First-principles data

[GLLB-SC] Ca2Ge in Fm-3m, +1.5% biaxial strain in the (001) plane: calculated direct band gap = 1.533 eV
[DFT (PBEsol)] tetragonal ScAgS₂ in P4̄2₁m: elastic stiffness coefficient c13 = 63.69 GPa, elastic stiffness coefficient c33 = 109.0 GPa, elastic stiffness coefficient c44 = 43.38 GPa, νH = 0.299, polycrystalline P-wave velocity = 5.172 km s⁻¹, polycrystalline shear wave velocity = 2.771 km s⁻¹